First-principles data

We ran DFT (r2SCAN) on the (110) face of Ta3Ti (Fm-3m) (film thickness 9.3 Å) and found that its γ_surf is 2.35 J/m^2.

We ran DFT (PBEsol) on the neutral point defect Va_C (next to 2 V and 4 Zr) in ZrVC2 (P4/mmm) (biaxially strained by +1.5% in the (001) plane, supercell of 32 atoms, pure-element chemical potentials) and found that its formation energy E_f is 0.37 eV.

We ran DFT (PBE) on the point defect Ta_Ti (site 2 of 3) in Ti3NbC2 (Imm2) (Ta doping level: 16.7%) and found that its electronic density of states near the Fermi level (within about 0.4 eV) is 0.673 states/eV per atom.

We ran DFT (r2SCAN) on the (010) face of ordered Mg0.25Zn0.75O (Cm) (film thickness 8.1 Å) and found that its E_vac − E_CBM is 3.90 eV.

We ran DFT-LDA on the (111) surface of fluorite-type CoSi2 (Fm-3m) (18.4 Å film) (remark: doubtful: it includes the strain energy of another functional's geometry) and found that its γ_surf is 1.82 J/m^2.

We ran DFT (PBE) on the (11-20) face of ordered Ga0.5In0.5Sb (P3m1) (film thickness 4.5 Å) and found that its avg. NN distance r_NN is 2.691 angstrom, its distance between the top and bottom atomic planes of the slab is 3.057 angstrom and its minimum nearest-neighbour distance is 2.646 angstrom.

When SrAuSi3 (I4mm) is calculated with DFT (r2SCAN), the average volume per atom is 19.4 Å³ per atom.

When the neutral point defect H_i in rutile titanium dioxide (calculated in a cell of 24 atoms) is calculated with mBJ, the calculated widest gap in the density of states around E_F is 2.946 eV and the calculated energy of the lowest unoccupied state relative to the highest occupied state is 0.000 eV. Measurements on undoped TiO2 (rutile, P42/mnm) find a band gap of 3.0 eV.

When the neutral point defect Vac_O (next to 1 Ti) in Pb3ZrTi2O9 (Cmm2) (30-atom simulation cell, with respect to the elemental phases) is calculated with optB86b-vdW (remark: doubtful: it includes the strain energy of another functional's geometry), the formation energy E_f is 5.51 eV.

When the point defect Ta_W (next to 5 S and 1 Te) in ordered WS1.25Te0.75 (Cm) (on 1 of 8 sublattice sites) is calculated with r2SCAN+D3(BJ), the calculated widest gap in the density of states around E_F is 0.667 eV and the calculated energy of the lowest unoccupied state relative to the highest occupied state is 0.000 eV.

We ran LAK on Tl3AsSe2S (Cm) and found that its average volume per atom is 32.4 Å³ per atom.

When the (10-10) face of wurtzite gallium nitride (film thickness 5.6 Å) is calculated with DFT (r2SCAN), the valence band maximum below the vacuum level is 5.94 eV. Experimentally, GaN (P63mc) has an ionisation energy of 7.5 eV (p-type; sum of electron affinity and band gap).

When a sheet of InGaSSe (P63mc) (2-layer-thick film) is calculated with r2SCAN+D3(BJ), the calculated E_g^dir is 1.732 eV.

When Ni2AuAlSb2 (R3m) is calculated with DFT (PBEsol), the electronic density of states near the Fermi level (within about 0.4 eV) is 0.408 states/eV per atom.

We ran DFT (PBE) on the (100) face of PtNiAl2 (P21) (film thickness 4.7 Å) and found that its vacuum work function is 4.62 eV.

We ran DFT (r2SCAN) on the (101) face of FeCu4Al5 (P4/mmm) (film thickness 8.6 Å) (remark: doubtful) and found that its calculated E_gap is 0.00 eV.